- Ni at the Σ3(112)[1-10] symmetric tilt GB in fcc Al, interstitial solute, N/A = 2.56 nm⁻²: LAK + Landauer transport (remark: the same calculation in r2SCAN missed its lab check on pure metals' clean boundaries; the solute changed the boundary's structure; may not be converged) increase in resistance-area product over the clean boundary 0.147 fΩ m², specific resistance 0.498 fΩ m², mean probability of electron backscattering at the interface 40.8 %, ballistic Landauer conductance per unit area 0.8205 ×10¹⁵ S/m²